Simulation summary

compound	space group	system	theory	remark	result
BiBe2I	No. 156	-	PBE+D3(BJ)	-	min. optical phonon freq. at Γ (imag. as negative) 34.67 cm-1
Co2PdFe	No. 139	-	r2SCAN+rVV10	-	magnetization M 1.77 μB per atom
GaAlSbBi	No. 156	ε_biax = +1.5% in the (0001) plane	PET-OMat-S (machine-learned potential)	without LO-TO splitting	ω_max(Γ) 288 cm-1
CoMgO2	No. 31	-	DFT-PBEsol	-	volume per atom 11.6 Å³ per atom
Pb2SrBaO6	No. 123	-	MACE-MPA-0 (machine-learned potential)	-	min. optical phonon freq. at Γ (imag. as negative) -83.22 cm-1
cubic BaCl2	Fm-3m	-	GW (G0W0 from PBE)	-	theoretical minimum direct band gap 7.917 eV
ReMoS4	-	two-dimensional structure	DFT (LDA)	without LO-TO splitting	ω_max(Γ) 417 cm-1
SbVS4	No. 194	ferromagnetic configuration	PBE+D3(BJ)	-	formation energy per atom -0.43 eV/atom